Simulation summary

crystal	space group	functional	result	observed
CoSi2	I41/acd, tetragonal	r2SCAN	density ρ 5.21 g cm⁻³; formation energy with respect to competing phases 61 meV per atom; cohesion energy 5.03 eV/atom; D(E_F) 0.24 per eV per atom	CoSi2 (Fm-3m): cohesive energy = 4.931 eV per atom (latent heat of sublimation); CoSi2 (cubic, Fm-3m): density = 4.9 g/cm³ (298 K)
K2RuSbO6	P23, cubic	r2SCAN	density ρ 4.54 g cm⁻³; cohesion energy 4.34 eV/atom	-
GdHg2	P6/mmm, hexagonal	r2SCAN	density ρ 12.81 g cm⁻³; formation energy with respect to competing phases -34 meV per atom; cohesion energy 2.14 eV/atom; D(E_F) 0.55 per eV per atom	-
LaCeIr4	F-43m, cubic	r2SCAN	atomic volume 18.7 Å³/atom	-
Cs2LiDyCl6	Fm-3m, cubic	r²SCAN+rVV10	density ρ 3.85 g cm⁻³; formation energy with respect to competing phases -27 meV per atom	-
Ra3SiO5	P-43m, cubic	r2SCAN	density ρ 7.31 g cm⁻³; formation energy with respect to competing phases 88 meV per atom; cohesion energy 5.50 eV/atom	-
NaCoF3	Pnma	r2SCAN	density ρ 3.98 g cm⁻³; cohesion energy 4.24 eV/atom	-
La3ThPSe5	Pmn21, orthorhombic	r²SCAN+rVV10	atomic volume 27.2 Å³/atom	-
Na4NiPdP4	C2/m, monoclinic	r2SCAN	magnetization M 0.00 μB per atom	-
CsAlTeS	Cc, monoclinic	HSEsol	calculated VBM–CBM gap 3.72 eV	-
FeVF6	R-3, rhombohedral	r²SCAN+U	maximum local magnetic moment 4.08 Bohr magnetons; μ_0M_s 0.35 T; energy advantage of parallel spin alignment over the best alternative arrangement -57.7 meV per magnetic atom	-
CaPd2As2	I4/mmm, tetragonal	r2SCAN	density ρ 7.07 g cm⁻³; cohesion energy 4.00 eV/atom; D(E_F) 0.35 per eV per atom	-
MnAl2O5	C2/m, monoclinic	r²SCAN+U	K_0 153 GPa	-
TbZr3NbGa3	C2/m, monoclinic	PBE	density ρ 7.54 g cm⁻³; formation energy with respect to competing phases 57 meV per atom; D(E_F) 1.04 per eV per atom	-
V2O2N	C2/m, monoclinic	r2SCAN	density ρ 4.56 g cm⁻³; formation energy with respect to competing phases 154 meV per atom; cohesion energy 5.95 eV/atom; D(E_F) 0.56 per eV per atom	-
SrCo2SbO6	P312, trigonal	r²SCAN+U	atomic volume 13.5 Å³/atom	-